Simulation summary

gaseous La(CF3)2, name: bis(trifluoromethyl)lanthanum; ωB97X-D3(BJ) (remark: the neutral has a lower form); La–C distance (center to ligand): 2.571 Å; C-La-C bond angle: 103 degrees